Simulation summary

At the scalar-relativistic ωB97M-V level, an isolated pair of neutral K and Au atoms (lowest electronic state found, relative to the separate atoms) (remark: not checked against measurements) shows a two-body interaction energy at 0.3 Å separation of 8622.6 eV, a two-body interaction energy at 0.35 Å separation of 5799.7 eV, a two-body interaction energy at 0.4 Å separation of 4009.8 eV, a two-body interaction energy at 0.45 Å separation of 2836.5 eV, a two-body interaction energy at 0.5 Å separation of 2058.3 eV and a two-body interaction energy at 0.6 Å separation of 1158.0 eV.
At the scalar-relativistic PBE0 level, an isolated pair of neutral Be and Y atoms (lowest electronic state found, relative to the separate atoms) (remark: not checked against measurements) shows a two-body interaction energy at 0.1 Å separation of 10729.8 eV, a two-body interaction energy at 0.125 Å separation of 7410.3 eV, a two-body interaction energy at 0.15 Å separation of 5354.0 eV, a two-body interaction energy at 0.2 Å separation of 3100.5 eV, a two-body interaction energy at 0.25 Å separation of 2002.3 eV and a two-body interaction energy at 0.3 Å separation of 1384.2 eV.
According to scalar-relativistic CCSD(T), an isolated pair of neutral Tc and Lu atoms (lowest electronic state found, relative to the separate atoms) (remark: not checked against measurements) has a two-body interaction energy at 0.4 Å separation of 6988.1 eV, a two-body interaction energy at 0.45 Å separation of 4891.7 eV, a two-body interaction energy at 0.5 Å separation of 3430.6 eV, a two-body interaction energy at 0.6 Å separation of 1788.4 eV, a two-body interaction energy at 0.7 Å separation of 1008.2 eV and a two-body interaction energy at 0.8 Å separation of 587.2 eV.
At the scalar-relativistic PBE0 level, a free pair of neutral manganese and ruthenium atoms (zero of energy at infinitely separated atoms, lowest electronic state obtained) (remark: not checked against measurements) shows a two-body interaction energy at 0.25 Å separation of 11160.6 eV, a two-body interaction energy at 0.3 Å separation of 7232.6 eV, a two-body interaction energy at 0.35 Å separation of 4841.3 eV, a two-body interaction energy at 0.4 Å separation of 3374.9 eV, a two-body interaction energy at 0.45 Å separation of 2413.2 eV and a two-body interaction energy at 0.5 Å separation of 1768.4 eV.
According to scalar-relativistic ωB97M-V, an isolated pair of neutral K and Ir atoms (lowest electronic state found, relative to the separate atoms) (remark: not checked against measurements; lacks spin-orbit coupling, which matters here) has a two-body interaction energy at 1 Å separation of 140.3 eV, a two-body interaction energy at 1.1 Å separation of 87.95 eV, a two-body interaction energy at 1.2 Å separation of 55.53 eV, a two-body interaction energy at 1.3 Å separation of 34.84 eV, a two-body interaction energy at 1.4 Å separation of 21.50 eV and a two-body interaction energy at 1.5 Å separation of 12.95 eV.
At the scalar-relativistic r²SCAN level, a free pair of neutral nickel and zinc atoms (zero of energy at infinitely separated atoms, lowest electronic state obtained) (remark: not checked against measurements) shows a two-body interaction energy at 1.2 Å separation of 33.94 eV, a two-body interaction energy at 1.3 Å separation of 20.80 eV, a two-body interaction energy at 1.4 Å separation of 12.61 eV, a two-body interaction energy at 1.5 Å separation of 7.504 eV, a two-body interaction energy at 1.6 Å separation of 4.337 eV and a two-body interaction energy at 1.8 Å separation of 1.040 eV.
According to scalar-relativistic PBE0, a free pair of neutral lithium and gold atoms (zero of energy at infinitely separated atoms, lowest electronic state obtained) (remark: not checked against measurements) has a two-body interaction energy at 0.125 Å separation of 9759.1 eV, a two-body interaction energy at 0.15 Å separation of 6927.2 eV, a two-body interaction energy at 0.2 Å separation of 3831.0 eV, a two-body interaction energy at 0.25 Å separation of 2349.7 eV, a two-body interaction energy at 0.3 Å separation of 1548.2 eV and a two-body interaction energy at 0.35 Å separation of 1061.7 eV.
According to scalar-relativistic Hartree-Fock, a free pair of neutral chlorine and strontium atoms (zero of energy at infinitely separated atoms, lowest electronic state obtained) (remark: not checked against measurements) has a two-body interaction energy at 1.8 Å separation of 4.940 eV, a two-body interaction energy at 2 Å separation of 0.038 eV and a two-body interaction energy at 2.2 Å separation of -2.373 eV.